According to optB88-vdW//r2SCAN+rVV10, the reaction Ru(cymene)(chd) → Ru(chd)* + cymene* (Ru(cymene)(chd) = (1,3-cyclohexadiene)(p-cymene)ruthenium) at a full inhibitor layer of aniline (bound by aniline → C6H6N* + ½ H2; 4.5 per nm²), less one molecule per cell, on TiN(100) (clean surface) (1.78 nm² surface unit cell) (remark: not checked against measurements; from a constrained structure, not a true saddle; the inhibitors move aside, over an unknown barrier) has a transition-state energy (relative to the separated reactants) of 4.29 eV and a shift of the transition-state energy by the inhibitor (inhibited less uninhibited surface, each at its best site) of 4.67 eV. At the ωB97M-V//r2SCAN+rVV10 level, the reaction Hf(NMe2)4 → HfC8H24N4(H)* (in which the surface's O-H bond parts, with what it took from the surface in brackets; Hf(NMe2)4 = tetrakis(dimethylamido)hafnium) at a full inhibitor layer of dichlorodimethylsilane (bound by SiMe2Cl2 + H* → SiC2H6Cl* + HCl; 3.3 per nm²), less one molecule per cell, on OH-terminated amorphous HfO2 (6.7 OH nm⁻²) (1.19 nm² surface unit cell) (remark: not checked against measurements; one patch of a glass that a learned potential made) shows a transition-state energy (relative to the separated reactants) of 0.01 eV and an activation barrier (from the adsorbed state) of 0.89 eV. According to transition-state theory on r2SCAN+rVV10, the reaction AlEt3 → C6H14Al* + H* (by C-H scission; AlEt3 = triethylaluminium) at a full inhibitor layer of aniline (bound by aniline → C6H6N* + ½ H2; 2.7 per nm²) on clean tungsten (110) surface (surface cell area 1.48 nm², p = 10 Pa) (remark: not checked against measurements; an unconfirmed saddle; assumes that the H is carried off; the inhibitors move aside, over an unknown barrier; with estimated vibrations) has a log10 of the net rate per site in s⁻¹, ignoring competing reactions (150 °C) of -6.4, a log10 of the net rate per site in s⁻¹, ignoring competing reactions (250 °C) of -4.8 and a log10 of the net rate per site in s⁻¹, ignoring competing reactions (350 °C) of -4.5. At the optB88-vdW//r2SCAN+rVV10 level, the reaction O-H* + Ni(dmap)2 → O-Ni(dmap)* + Hdmap (Ni(dmap)2 = bis(1-dimethylamino-2-propoxo)nickel) on methylated a-SiO2 (SiOCH model) with 2.8 Si-CH3 and 1.4 OH per nm² (1.45 nm² surface unit cell) (remark: not checked against measurements; one patch of a glass that a learned potential made; the slab may have a lower form) shows a reaction energy (from the separated reactants to the adsorbed products) of -0.90 eV, a reaction energy (from the separated reactants to the separated products) of 0.33 eV and a desorption energy of the gaseous product of 1.23 eV. At the r2SCAN+rVV10 level, the reaction Ru(tmm)(CO)3 → Ru(tmm)(CO)2* + CO* (Ru(tmm)(CO)3 = tricarbonyl(trimethylenemethane)ruthenium) at a full inhibitor layer of benzoic acid (bound by PhCOOH → C7H5O2* + ½ H2; 1.9 per nm²), less one molecule per cell, on clean ruthenium (0001) surface (1.57 nm² surface unit cell) (remark: not checked against measurements) shows a reaction energy (from the separated reactants to the adsorbed products) of -4.11 eV.